First-principles data

When tetragonal Mn2AlZn [P4/mmm] is calculated with DFT (LDA), the orbital contribution to the magnetic moment of the most magnetic element is 0.038 Bohr magnetons. We ran DFT-r2SCAN on cubic MnTaMoIr [P-43m] (remark: doubtful) and found that its orbital contribution to the magnetic moment of the most magnetic element is 0.056 Bohr magnetons, its energy difference ΔE with respect to the F-43m ordered configuration is 25.68 meV/atom, its polycrystalline Poisson's ratio ν (Hill average) is 0.311, its longitudinal wave velocity of the polycrystalline aggregate is 4.883 km/s, its polycrystalline shear wave velocity is 2.556 km/s and its Debye temperature (elastic) is 342.8 K. We ran DFT (LDA) on tetragonal Fe5GaSn2 [I4/mmm] (remark: doubtful: it relaxed to a cell whose proportions differ from the given one's by over 8%) and found that its orbital contribution to the magnetic moment of the most magnetic element is 0.014 Bohr magnetons, its polycrystalline Poisson's ratio ν (Hill average) is 0.292, its longitudinal wave velocity of the polycrystalline aggregate is 5.978 km/s, its polycrystalline shear wave velocity is 3.238 km/s and its Debye temperature (elastic) is 464.3 K. We ran WC on B2 MnPd ((001)-plane biaxial strain: +1.2%) (remark: not the ground state) and found that its orbital contribution to the magnetic moment of the most magnetic element is 0.015 Bohr magnetons and its ⟨σ∥⟩ (tension positive) is -0.690 GPa. We ran DFT-r2SCAN on hexagonal IrNi5 [P-62m] ((0001)-plane biaxial strain: -0.75%) (remark: doubtful) and found that its orbital contribution to the magnetic moment of the most magnetic element is 0.090 Bohr magnetons, its strain energy is 1.699 meV/atom and its ⟨σ∥⟩ (tension positive) is -3.697 GPa. When cubic NbMoRuCo [F-43m] (uniaxially strained by -1.2% along [111]) is calculated with DFT-PBEsol, the orbital contribution to the magnetic moment of the most magnetic element is 0.037 Bohr magnetons, the strain energy is 1.058 meV/atom and the applied uniaxial stress (σ > 0 for tension) is -2.666 GPa. We ran DFT (LDA) on tetragonal WMn2In [P4/mmm] and found that its orbital contribution to the magnetic moment of the most magnetic element is 0.026 Bohr magnetons. When bcc Fe [Im-3m] (-1.6% uniaxial strain along [111]) is calculated with DFT-PBEsol, the orbital contribution to the magnetic moment of the most magnetic element is 0.043 Bohr magnetons, the strain energy is 3.308 meV/atom and the applied uniaxial stress (σ > 0 for tension) is -6.129 GPa. We ran DFT-PBEsol on full-Heusler ZrCo2Ga ((001)-plane biaxial strain: -2%) and found that its orbital contribution to the magnetic moment of the most magnetic element is 0.010 Bohr magnetons, its strain energy is 8.716 meV/atom and its ⟨σ∥⟩ (tension positive) is -4.468 GPa. We ran DFT-PBEsol on trigonal Fe2Al3 [P-3m1] (remark: not the ground state) and found that its orbital contribution to the magnetic moment of the most magnetic element is 0.073 Bohr magnetons, its polycrystalline Poisson's ratio ν (Hill average) is 0.291, its longitudinal wave velocity of the polycrystalline aggregate is 6.600 km/s, its polycrystalline shear wave velocity is 3.583 km/s and its Debye temperature (elastic) is 492.9 K. When hexagonal Ni7Ge [P-6m2] is calculated with DFT-r2SCAN (remark: doubtful), the orbital contribution to the magnetic moment of the most magnetic element is 0.040 Bohr magnetons. We ran DFT (LDA) on cubic MnAgCuAl [F-43m] and found that its orbital contribution to the magnetic moment of the most magnetic element is 0.009 Bohr magnetons. When CoPd [Pmma] (+3% biaxial strain in the (001) plane) is calculated with DFT-PBEsol, the orbital contribution to the magnetic moment of the most magnetic element is 0.107 Bohr magnetons, the strain energy is 23.56 meV/atom and the ⟨σ∥⟩ (tension positive) is 9.346 GPa. When VMnIrRh [Pmmm] (+1.5% biaxial strain in the (001) plane) is calculated with DFT (LDA), the orbital contribution to the magnetic moment of the most magnetic element is 0.028 Bohr magnetons, the strain energy is 7.854 meV/atom and the ⟨σ∥⟩ (tension positive) is 6.348 GPa. When tetragonal Hf2Co3NiSi4 [P-4m2] is calculated with DFT-r2SCAN (remark: doubtful), the orbital contribution to the magnetic moment of the most magnetic element is 0.016 Bohr magnetons. When L21 Co2MnGa (uniaxially strained by -2.4% along [110]) is calculated with DFT-PBEsol, the orbital contribution to the magnetic moment of the most magnetic element is 0.016 Bohr magnetons, the strain energy is 4.969 meV/atom and the applied uniaxial stress (σ > 0 for tension) is -6.007 GPa. When TiCrIrZn [F-43m] (-2% uniaxial strain along [001]) is calculated with DFT-PBEsol, the orbital contribution to the magnetic moment of the most magnetic element is 0.041 Bohr magnetons, the strain energy is 2.797 meV/atom and the applied uniaxial stress (σ > 0 for tension) is -3.261 GPa. We ran rev-vdW-DF2 on MnFeS2 [P-4m2] (-1% biaxial strain in the (001) plane) (remark: not the ground state; doubtful) and found that its orbital contribution to the magnetic moment of the most magnetic element is 0.013 Bohr magnetons, its strain energy is 1.334 meV/atom and its ⟨σ∥⟩ (tension positive) is -1.020 GPa. When Heusler MnCo2Ge (+3% biaxial strain in (001), no Poisson relaxation) is calculated with DFT-PBEsol, the orbital contribution to the magnetic moment of the most magnetic element is 0.016 Bohr magnetons, the strain energy is 28.21 meV/atom and the ⟨σ∥⟩ (tension positive) is 12.52 GPa. We ran DFT-r2SCAN on CaFe2Si2 [I4/mmm] (-3% uniaxial strain along [001], other dimensions held) (remark: doubtful) and found that its orbital contribution to the magnetic moment of the most magnetic element is 0.052 Bohr magnetons, its strain energy is 8.998 meV/atom and its applied uniaxial stress (σ > 0 for tension) is -6.466 GPa. When orthorhombic FeNi [Pmma] (lattice fixed to that of FePd) is calculated with DFT-PBEsol, the orbital contribution to the magnetic moment of the most magnetic element is 0.077 Bohr magnetons. We ran r2SCAN+rVV10 on tetragonal Co2Ag3Al3 [P4/mmm] (remark: doubtful) and found that its orbital contribution to the magnetic moment of the most magnetic element is 0.038 Bohr magnetons. We ran DFT-PBEsol on trigonal Fe5Si [P-3m1] and found that its orbital contribution to the magnetic moment of the most magnetic element is 0.037 Bohr magnetons, its polycrystalline Poisson's ratio ν (Hill average) is 0.312, its longitudinal wave velocity of the polycrystalline aggregate is 6.753 km/s, its polycrystalline shear wave velocity is 3.531 km/s and its Debye temperature (elastic) is 533.6 K. We ran DFT-PBEsol on trigonal CoNiCu [P3m1] (under 12 GPa) and found that its orbital contribution to the magnetic moment of the most magnetic element is 0.059 Bohr magnetons.